{"formula": "CH₂C* → CH₂* + C* on Ru(10-11)", "xc": "rev-vdW-DF2", "breaking C–C bond length in the transition state [Å]": 1.96, "magnitude of the imaginary frequency at the transition state in the rigid-slab approximation [cm⁻¹]": 432, "q_ads(TS), net Bader charge [e]": -0.90, "ZPE difference between transition state and initial state [eV]": -0.11}